First-principles data

Q: What does r2SCAN give for Bi2O7Pb2 [Fd-3m]?
A: The ΔE_f is -1.07 eV per atom.

Q: What does PBE+D3(BJ) give for PtTe4V [P2/m]?
A: The ΔE_f is -0.27 eV per atom.